| crystal | case | functional | remark | defect level (+2/+1) above E_V of 4H-SiC [eV] | defect level (+1/0) above E_V of 4H-SiC [eV] | defect level (0/-2) above E_V of 4H-SiC [eV] |
|---|---|---|---|---|---|---|
| C vacancy near the interface of SiO2 on the polar faces of 4H-SiC (model 3) | 5.8 Å into the 4H-SiC from interface 2, the C face, (000-1), of 4H-SiC against SiO2, at a site bonded to 4 Si | TASK | one site in one model; the same calculation in HSE06 missed its lab check | 1.27 | 1.36 | 2.43 |